Computed values

r2SCAN on r2SCAN+rVV10 geometries run on bare GaAs(110) surface, surface As atom (bonded to 3 Ga, and to C of the adsorbate; 0.4 Å below the adsorbate-free surface's top heavy atom) beside intact adsorbed hexafluoroacetylacetone (enol), coverage 0.74 per nm² finished: net Bader charge of the arsenic atom in the ground state = -0.30 e, QTAIM charge of As in the presence of the core hole, including the hole's charge = -0.42 e